When the (100) surface of orthorhombic MgZn2S3 [No. 36] (t_film = 17.4 Å) is calculated with HSE06, the mean NN distance is 2.335 Å, the film thickness measured between the outermost atomic centers is 15.89 Å and the shortest interatomic distance is 2.247 Å.
We ran r2SCAN on the (100) surface of tetragonal Nb2RuSi2 [No. 127] (t_film = 12.1 Å) and found that its mean NN distance is 2.490 Å, its film thickness measured between the outermost atomic centers is 11.20 Å and its shortest interatomic distance is 2.330 Å.
When the (100) surface of MoNi8 [I4/mmm] (11.2 Å film) is calculated with PBEsol, the mean NN distance is 2.429 Å, the film thickness measured between the outermost atomic centers is 9.777 Å and the shortest interatomic distance is 2.352 Å.
We ran r2SCAN on the (10-11) surface of hexagonal Ti2Ta [No. 191] (t_film = 4.5 Å) and found that its mean NN distance is 2.586 Å and its film thickness measured between the outermost atomic centers is 2.079 Å.
When the (100) surface of α-Sr2VO4 [I4/mmm] (9.4 Å film) is calculated with r2SCAN, the mean NN distance is 2.082 Å, the film thickness measured between the outermost atomic centers is 7.776 Å and the shortest interatomic distance is 1.787 Å.
We ran r2SCAN on the (11-20) surface of trigonal ordered Hf0.5Ti1.5BiP [No. 156] (t_film = 9.2 Å) and found that its mean NN distance is 2.507 Å, its film thickness measured between the outermost atomic centers is 8.249 Å and its shortest interatomic distance is 2.342 Å.
We ran r2SCAN on the (11-20) surface of hexagonal Mg4IrPtIn2 [No. 187] (t_film = 11.5 Å) and found that its mean NN distance is 2.677 Å, its film thickness measured between the outermost atomic centers is 9.862 Å and its shortest interatomic distance is 2.576 Å.
When the (11-20) surface of rhombohedral Cd4SnS4Se [No. 160] (t_film = 5.8 Å) is calculated with r2SCAN, the mean NN distance is 2.575 Å, the film thickness measured between the outermost atomic centers is 4.429 Å and the shortest interatomic distance is 2.498 Å.
When the (010) surface of orthorhombic Gd2B3C2 [No. 65] (t_film = 6.8 Å) is calculated with PBEsol, the mean NN distance is 1.767 Å, the film thickness measured between the outermost atomic centers is 5.765 Å and the shortest interatomic distance is 1.436 Å.
When the (010) surface of KAuSe [Cmcm] (16.3 Å film) is calculated with HSE06, the mean NN distance is 2.730 Å, the film thickness measured between the outermost atomic centers is 15.70 Å and the shortest interatomic distance is 2.421 Å.
We ran PBEsol on a (10-11) thin film of Ba2Sr7 (around 10 Å thick, {811} surface in the parent cubic setting, substitutional Eu on the outermost Sr sites) and found that its mean NN distance is 3.974 Å, its separation of the outermost nuclei along the surface normal is 9.450 Å and its distance from a substituted site to the nearest host atom in the film is 3.787 Å.
When the (110) surface of tetragonal Hf5Fe4Zn [No. 123] (t_film = 8.8 Å) is calculated with PBEsol, the mean NN distance is 2.590 Å, the film thickness measured between the outermost atomic centers is 6.739 Å and the shortest interatomic distance is 2.474 Å.
When the (101) surface of Ba4SnP [P4/mmm] (13.7 Å film) is calculated with r2SCAN, the mean NN distance is 3.402 Å, the film thickness measured between the outermost atomic centers is 11.89 Å and the shortest interatomic distance is 3.337 Å.
When the (0001) surface of hexagonal Mg3YSc3 [No. 176] (t_film = 7.8 Å) is calculated with r2SCAN, the mean NN distance is 3.190 Å, the film thickness measured between the outermost atomic centers is 5.795 Å and the shortest interatomic distance is 3.133 Å.
When the (11-20) surface of rhombohedral ordered Cd0.6Zn0.4S0.4Se0.6 [No. 160] (t_film = 8.2 Å) is calculated with HSE06, the mean NN distance is 2.440 Å, the film thickness measured between the outermost atomic centers is 7.052 Å and the shortest interatomic distance is 2.273 Å.
We ran r²SCAN+rVV10 on a freestanding sheet of hexagonal AlB2N3 [No. 193] (thickness 1 layer) and found that its mean NN distance is 1.513 Å, its separation of the outermost nuclei along the surface normal is 0.000 Å and its cell parameter a is 4.674 Å.
When the (110) surface of cubic CsNa2Bi [No. 225] (t_film = 11.5 Å) is calculated with r2SCAN, the mean NN distance is 3.339 Å, the film thickness measured between the outermost atomic centers is 12.14 Å and the shortest interatomic distance is 3.141 Å.
When the (100) surface of tetragonal Nb4CrN5 [No. 87] (t_film = 10.3 Å) is calculated with PBEsol, the mean NN distance is 2.052 Å, the film thickness measured between the outermost atomic centers is 9.630 Å and the shortest interatomic distance is 1.921 Å.
We ran r2SCAN on the (010) surface of orthorhombic YNiAl3 [No. 62] (t_film = 6.0 Å) and found that its mean NN distance is 2.505 Å, its film thickness measured between the outermost atomic centers is 4.155 Å and its shortest interatomic distance is 2.341 Å.
When the (11-20) surface of hexagonal TaMo3C2N2 [No. 187] (t_film = 4.3 Å) is calculated with r2SCAN, the mean NN distance is 2.056 Å, the film thickness measured between the outermost atomic centers is 2.784 Å and the shortest interatomic distance is 1.993 Å.
When the (110) surface of monoclinic Zr6C3O2 [No. 12] (t_film = 4.7 Å) is calculated with r2SCAN, the mean NN distance is 2.164 Å, the film thickness measured between the outermost atomic centers is 3.567 Å and the shortest interatomic distance is 2.125 Å.
We ran r2SCAN on the (010) surface of V9Cu [Cmmm] (5.9 Å film) and found that its mean NN distance is 2.465 Å, its film thickness measured between the outermost atomic centers is 3.954 Å and its shortest interatomic distance is 2.408 Å.
We ran r2SCAN on the (110) surface of cubic ZrAuGa [No. 216] (t_film = 4.4 Å) and found that its mean NN distance is 2.700 Å, its film thickness measured between the outermost atomic centers is 2.768 Å and its shortest interatomic distance is 2.643 Å.
When a sheet of PbAt2 [P63mc] (4 layers) is calculated with r²SCAN+rVV10, the mean NN distance is 3.313 Å, the separation of the outermost nuclei along the surface normal is 25.76 Å and the average interlayer spacing is 7.271 Å.